First-principles data

amorphous InGaZnO4 (cooled at 3 K/ps), Ga atom (with a share of the trapped electrons; neighbours O at 1.82, 1.91 and 1.92 Å; nearest metal Zn at 2.34 Å; 4.51 Å from the defect) at interstitial H (charge -1; as a hydroxyl; nearest metals Ga at 2.4 Å, Zn at 2.5 Å, Ga at 2.5 Å, Zn at 2.7 Å and Zn at 2.8 Å)
functional: HSE06 on r2SCAN geometries
remark: such values missed their lab check; a learned potential made the glass; it may ionize in a larger cell; metals trap two of the electrons, and in HSE06 such forms are almost never as stable as charge +1; includes a lasting rearrangement of the glass
C_Q(⁷¹Ga): -27.2 MHz
quadrupolar asymmetry: 0.38